Computed values

crystal & symmetry & case & method & remark & result \\
\hline
hexagonal Al$_7$Sb & P-6m2 & - & MACE-MPA-0 (machine-learned potential) & - & lowest optical phonon at the zone centre (negative if imaginary) 59.10 cm⁻¹ \\
monoclinic Nb$_6$C$_2$ON$_3$ & Cm & - & DFT (PBEsol) & - & volume 11 Å³ per atom \\
orthorhombic MoCoTi & Imma & - & DFT-LDA & - & density of states within about 0.2 eV of the Fermi level 1.389 states/eV per atom \\
monoclinic NbCaSbO$_6$ & Cm & - & DFT (PBEsol) & - & lowest optical phonon at the zone centre (negative if imaginary) 129.5 cm⁻¹; mean electronic relative permittivity 4.111; long-wavelength refractive index (mean over directions) 2.027 \\
cubic RuBa$_2$LiO$_6$ & Fm-3m & - & r2SCAN+rVV10 & - & formation energy -2.2 eV per atom \\
tetragonal Al$_2$GaFe$_3$ & P4/mmm & -2.4% biaxial strain parallel to (001) & HSE06 hybrid DFT & - & computed band gap 0.0 eV \\
orthorhombic TiHfGe$_2$O$_8$ & Pmmm & - & r2SCAN+rVV10 & - & volume 10 Å³ per atom \\
rhombohedral W$_5$Nb$_2$ & R-3m & -0.5% biaxial strain parallel to (0001) & r2SCAN meta-GGA & - & lowest optical phonon at the zone centre (negative if imaginary) 141.7 cm⁻¹ \\
trigonal Ni$_2$LaBaAs$_2$ & P-3m1 & - & r2SCAN meta-GGA & without LO-TO splitting & highest zone-center phonon frequency 228 cm⁻¹ \\
CsTlCu2Br2Cl2 & C2 & - & r2SCAN meta-GGA & - & mean distance from Cl to its nearest neighbour 2.124 Å; mean distance from Br to its nearest neighbour 2.254 Å \\
triclinic Zr$_3$STe$_3$Se$_2$ & P1 & - & r2SCAN+D3(BJ) & - & lowest optical phonon at the zone centre (negative if imaginary) 66.60 cm⁻¹ \\
rhombohedral AlInO$_3$ & R32 & - & PET-MAD-S 1.6+D3(BJ) (machine-learned potential) & without LO-TO splitting & highest zone-center phonon frequency 694 cm⁻¹ \\
tetragonal Li$_2$K$_2$SeTe & P4mm & uniaxially strained by -2.4% along [110] & PET-OMat-S (machine-learned potential) & without LO-TO splitting & highest zone-center phonon frequency 342 cm⁻¹ \\
rhombohedral zinc indate & R3m & - & TASK & - & computed smallest direct gap 1.895 eV \\
orthorhombic ZnNbTi & Imm2 & - & MACE-MPA-0 (machine-learned potential) & doubtful: it relaxed to a cell whose proportions differ from the given one's by over 8%; without LO-TO splitting & highest zone-center phonon frequency 216 cm⁻¹ \\
orthorhombic PbSnCaTe$_3$ & Imm2 & - & r2SCAN meta-GGA & - & volume 33 Å³ per atom \\